Simulation summary

Sc2IrBiO8 (Cmmm) was studied in r2SCAN meta-GGA (remark: not the ground state), where its cell length a equals 6.674 angstrom, its lattice constant b equals 6.835 angstrom and its c-axis lattice parameter equals 6.431 angstrom.
Cl-site Br (Br_Cl) (6-fold site) in Li6FeCl8 (Fm-3m) (Br doping level: 6.25%) was studied in r2SCAN meta-GGA, where its cell length a equals 10.25 angstrom, its average bond length at the dopant site (6 nearest neighbors) equals 2.626 angstrom and its volumetric strain based on volume per atom equals 1.544 %.